Simulation summary

α-Al2O3, Ge–Ge defect pair (Ge_Al–Ge_Al), charge +1, spin 1/2, about C3 symmetry, nucleus: O with 2 Al at 1.85 to 1.88 Å and 1 Ge at 1.93 Å, 2.25 Å from the atom with the most spin, mean of 3 alike by r2SCAN on HSE06 geometries (remark: this charge is never the stable one; in a test radical the isotropic part was over 25% off the all-electron value) => ¹⁷O A_iso -61.4 MHz, anisotropic ¹⁷O hyperfine coupling constant b (A∥ = a + 2b) -11.3 MHz